DFT results

elementary step CHCCHCHO* + * → CHCHCCH* + O* on Rh(100); RPBE//rev-vdW-DF2 (remark: not checked against measurements); energy of reaction with all species adsorbed separately -0.03 eV